Within r2SCAN, an O vacancy with added F near the interface of orthorhombic Hf0.5Zr0.5O2(100) on amorphous SiO2 (5.9 Å into the orthorhombic Hf0.5Zr0.5O2 from interface 1) (remark: one site in one model; not checked against measurements) is found to have a binding energy (positive if bound) relative to interstitial F 3.5 Å into the orthorhombic Hf0.5Zr0.5O2 (Fermi level at the VBM of orthorhombic Hf0.5Zr0.5O2) of 3.74 eV, a binding energy (positive if bound) relative to interstitial F 3.5 Å into the orthorhombic Hf0.5Zr0.5O2 (Fermi level at mid-gap of orthorhombic Hf0.5Zr0.5O2) of 3.74 eV and a binding energy (positive if bound) relative to interstitial F 3.5 Å into the orthorhombic Hf0.5Zr0.5O2 (Fermi level at the CBM of orthorhombic Hf0.5Zr0.5O2) of 0.74 eV.